orthorhombic ZrVNb<sub>2</sub> (Imm2) | r2SCAN | density ρ 7.366 g cm⁻³ | ⟨d<sub>NN</sub>⟩ 2.885 angstrom | average distance between V and its 8 nearest neighbours 2.885 angstrom | average distance between Zr and its 8 nearest neighbours 2.885 angstrom
B2 barium monotelluride, under 3 GPa pressure | PBEsol | calculated direct gap E<sub>g</sub>,dir 0.769 eV
cubic AgCr<sub>4</sub>NiS<sub>8</sub> (F-43m) | OFR2 (remark: doubtful) | near-Fermi-level density of states (DOS, window half-width ≈ 0.4 eV) 0.394 states/eV per atom | near-E<sub>F</sub> spin polarization 74.90 % | largest single-site spin moment (m<sub>max</sub>) 2.704 Bohr magnetons
tetragonal Nb<sub>4</sub>CN (I-4m2) | r2SCAN | near-Fermi-level density of states (DOS, window half-width ≈ 0.2 eV) 0.744 states/eV per atom | direction-averaged ω<sub>p</sub> 3.353 eV | Drude plasma frequency for light polarized in the basal plane 3.803 eV | c-axis Drude plasma frequency 2.192 eV | direction-averaged ρλ 12.31 10⁻¹⁶ Ω m² | in-plane ρ<sub>0</sub> × λ (⊥ c) 9.792 10⁻¹⁶ Ω m²
monoclinic Tl<sub>2</sub>SnZn<sub>2</sub>Te<sub>4</sub> (C2/m), constrained to the Cs<sub>2</sub>SnZn<sub>2</sub>Te<sub>4</sub> lattice | HSE06 (remark: without LO-TO splitting) | highest Γ-point phonon frequency 176 cm-1
monoclinic NaAgGa<sub>2</sub>S<sub>2</sub>Te<sub>2</sub> (C2), constrained to the NaAgAl<sub>2</sub>S<sub>2</sub>Te<sub>2</sub> lattice | r2SCAN | frequency of the lowest Γ-point optical mode (negative values denote imaginary frequencies) 34.07 cm-1 | ε<sub>∞</sub> (isotropic average) 6.553 | n<sub>avg</sub> (long-wavelength limit, mean over directions) 2.560
tetragonal PdAuAgGa (I-4m2) | r2SCAN | formation energy -0.2 eV atom⁻¹
rhombohedral InAl<sub>4</sub>P<sub>3</sub>As<sub>2</sub> (R3m), under 4.5 GPa pressure | GFN1-xTB (tight binding) | volume 21 Å³ per atom
orthorhombic ScBiAs<sub>2</sub>O<sub>8</sub> (Pnc2) | LDA | formation energy -2.1 eV atom⁻¹
orthorhombic CdZn<sub>2</sub>S<sub>2</sub>Se (C222), (001) in-plane biaxial strain of +1.5% | Stillinger-Weber (force field) (remark: doubtful: it relaxed to a cell whose proportions differ from the given one's by over 8%; without LO-TO splitting) | highest Γ-point phonon frequency 384 cm-1
tetragonal CrPt<sub>4</sub> (I4/m) | r2SCAN (remark: not the ground state) | density ρ 18.41 g cm⁻³ | ⟨d<sub>NN</sub>⟩ 2.758 angstrom | unit-cell parameter a 6.180 angstrom | cell length c 3.933 angstrom | average Cr-site bond length (12 nearest neighbors) 2.766 angstrom
triclinic Zn<sub>2</sub>GeSiSb<sub>3</sub>As (P1) | PBEsol | bulk modulus B 58 GPa
tetragonal Au<sub>2</sub>Cu<sub>2</sub>SnSb (I4mm), (001) in-plane biaxial strain of +2% | HSE06 (remark: doubtful) | total energy per atom referenced to zero strain 4.988 meV per atom
rhombohedral Mo<sub>2</sub>VC<sub>2</sub> (R-3m) | r2SCAN | c-axis resistivity scaling figure of merit (ρ<sub>0λ</sub>) 16.29 10⁻¹⁶ Ω m²
rhombohedral CuAlSn<sub>2</sub>O<sub>6</sub> (R3), under 16 GPa pressure | rigid-ion Morse (force field) (remark: without LO-TO splitting) | highest Γ-point phonon frequency 896 cm-1
orthorhombic BeCdZn<sub>2</sub>Se<sub>4</sub> (Pmm2) | PBEsol | m<sub>h</sub>* (harmonic average over directions) 0.256 m_0 | G<sub>H</sub> 27.47 GPa | Hill Young's modulus E<sub>H</sub> 72.15 GPa | ν<sub>H</sub> 0.313 | polycrystalline longitudinal elastic wave velocity v<sub>l</sub> 4.360 km/s